According to DD-RSH-CAM, the Mn interstitial in wurtzite gallium(III) nitride (remark: this charge state isn't settled) has a distance from the Mn atom to its nearest neighbour, N (charge +2) of 2.04 Å.
According to LDA, rutile TiO2 with 2 Al for Ti and 1 O vacancy in 16 formula units (lowest arrangement found, (110) film strained 50% of the way to the lattice of RuO2, space group Cm, the ideal rutile cell's axes a ≤ b, single domain at 0 K and fixed strain) (remark: the same calculation in r2SCAN+rVV10 missed its lab check; the rutile cell can't hold a distortion that may lower it; for one orientation of the dopants; the cell is polar, so this may be a frozen ferroelectric's response; undoped rutile TiO2 comes out much too soft) has a permittivity between fields of ±1 MV/cm (normal to the film) of 89.0, a polarization induced by 1 MV/cm (normal to the film, in the stiffer sense) of 7.50 μC/cm² and an energy density stored at 1 MV/cm (normal to the film, in the stiffer sense) of 3.71 J/cm³.
According to ωB97M-V/SMD//B3LYP-D4, hydrolysis of the B–O bond in the B2O3 cluster model B(OH)2-OB(OH)2 by H2O in aqueous solution (model with 3 extra explicit waters, reacting associatively in pure water) (remark: this method missed its lab check) has a Gibbs energy of the product complex relative to the separated reactants (25 °C) of 2.5 kJ/mol.
According to HISS, substitutional As adjacent to substitutional C in diamond cubic elemental silicon (space group Fd-3m) (total spin moment of 0 μB in the +1 charge state and 1 μB in the 0 charge state) (remark: the pair isn't bound at some charges; from an extrapolated curve; such barriers missed their lab check, and real ones can be far lower) has a classical capture barrier from the configuration-coordinate curves (electron capture at charge +1) of 0.00 eV, a Marcus capture barrier (electron capture at charge +1) of 0.00 eV and a Marcus capture barrier (hole capture at charge 0) of 0.00 eV.
According to r²SCAN, a Si antisite on the N site in β-trisilicon tetranitride (space group P63/m) (most stable geometry for each charge state) (remark: not checked against measurements) has a lowest principal value of the elastic dipole (positive if it expands the crystal) (charge -1, Fermi level at the valence band top) of 3.7 eV, a middle principal value of the elastic dipole (positive if it expands the crystal) (charge -1, Fermi level at the valence band top) of 23.1 eV and a highest principal value of the elastic dipole (positive if it expands the crystal) (charge -1, Fermi level at the valence band top) of 31.5 eV.
According to GGA-PBEsol, the Cl interstitial in pentatitanium trisilicide (space group P63/mcm) (remark: not checked against measurements) has a formation energy relative to that of Cl's most stable site (extreme Ti-rich limit, where a native defect costs no energy) of 0.00 eV, a formation energy relative to that of Cl's most stable site (extreme Si-rich limit, where a native defect costs no energy) of 0.00 eV and a formation energy relative to that of Cl's most stable site (chemical potentials midway between their two extremes) of 0.00 eV.
According to PBE0-D3(BJ)//ωB97X-D3(BJ), the reaction TiHF3(g) + e⁻ → TiHF2(g) + F⁻(g) (remark: not checked against measurements) has a thermochemical threshold energy at 0 K of 2.60 eV.
At the ωB97M-V/SMD//B3LYP-D4 level, the oxidation of the Si–H bond in the silicon cluster model SiH(SiH3)2–H by aqueous Br2 (3 additional explicit water molecules, 1 M etchant, single-step oxidation) (remark: this method missed its lab check) shows an electronic energy of the reactant complex relative to the separated reactants of -23.9 kJ/mol and an electronic energy of the product complex relative to the separated reactants of -293.1 kJ/mol.